Simulation summary

Compound	Space group	System	Method	Remark	Result
3C-SiC	F-43m	complex of a S-on-Si substitution and a vacant Si site, in the lowest-energy configuration along its migration path	r2SCAN meta-GGA	not checked against measurements	trace of the relaxation volume tensor for q = +1, EF at the VBM -8.8 Å³; charge-state +1 relaxation volume, Fermi level pinned to the conduction band edge -9.2 Å³
hexagonal GaN	-	complex of a Ca-on-Ga substitution and a Cd-on-Ga substitution, energetically preferred configuration in each charge state	HSEsol	the spin is unsure; not checked against measurements	(0/1+) CTL above the VBM 0.10 eV; pressure coefficient of ε(+1/0) − EV -2 meV/GPa; pressure coefficient of the energy separation from the (+1/0) level up to the CBM 39 meV/GPa
Co diffusion along the coincident-site Cu(111)/Si3N4(0001) heterointerface (β-Si3N4)	-	9:1 lattice match, 0° rotation, strains of -0.3% and -0.3% in Si3N4	GGA-PBEsol	the same calculation in r2SCAN missed its lab check; an idealized interface	E_segr vs the solute in its ground-state site in bulk Cu (<0 = bound) -0.45 eV
HfZrO4	Pc	C on O's site next to Y on Zr's site, polar orthorhombic phase, Hf and Zr in alternate (001) planes, charge +2, at a 4-fold site of O, C1 symmetry, local vibrational mode: the highest of 2	r2SCAN meta-GGA	its lab check passed, but had no case like this	harmonic vibrational frequency 1053 cm^-1; ω_harm (¹²C → ¹³C at the defect's C) 1029 cm^-1
Pmc21 MgZnO2 doped with 1.3×10^21 cm^-3 Zr on Mg sites (6.25% substitution)	-	neutral dopants arranged periodically in an ordered alloy, fixed undoped r2SCAN cell, without spin-orbit interaction	TASK on r2SCAN geometries	the same calculation in HSE06 missed its lab check	Fermi energy referenced to the VBM 5.059 eV; blue shift of the absorption edge 1.304 eV; m*e,opt 0.613 mₑ; intraband plasma frequency 2.44 eV
CO(ads) → C(ads) + O(ads) on Mo(110) covered with 10.7 F atoms nm⁻²	-	1.12 nm² of surface per periodic cell	harmonic transition-state theory on optB88-vdW//rev-vdW-DF2	the same calculation in rev-vdW-DF2 missed its lab check on clean surfaces' barriers; the layer has a lower arrangement that the search missed	log10 of the reverse rate constant in s⁻¹ at 300 °C, per site at unit coverages -12.3
amorphous Al2O3 between TiN(001) electrodes with 5.2 more O per nm²	-	Al atom (bonded to 4 O at 1.70 to 1.79 Å; bonded to the added O; 2.8 Å into the amorphous Al2O3 from the electrode's outer plane) at interstitial O (1.7 Å into the amorphous Al2O3 from the electrode's outer plane) in a stack	LAK ΔSCF on r2SCAN geometries	atoms' shifts narrowly missed their lab check; one small model of the interface; the stack has a lower, rebuilt form; includes a wider rearrangement of the stack; atoms move off their sites; the frozen core made Al's shifts 12% off in test molecules	change in the same atom's Al 2p binding energy on introducing the defect -0.87 eV
beta-Ga2O3	-	complex of a C-on-O substitution and a Li-on-Ga substitution, charge +1, spin 1/2, on the Ga site with 6 O at a mean 2.00 Å and the O site with 4 Ga at a mean 2.01 Å, about Cs symmetry, nucleus: O with 3 Ga at 1.83 to 1.88 Å, 2.62 Å from the atom with the most spin	r2SCAN on HSE06 geometries	this charge is never the stable one; in a test radical the isotropic part was over 25% off the all-electron value	¹⁷O isotropic hyperfine coupling constant -31.6 MHz; electron–nuclear dipolar coupling constant T for ¹⁷O (A∥ = A_iso + 2T) -6.70 MHz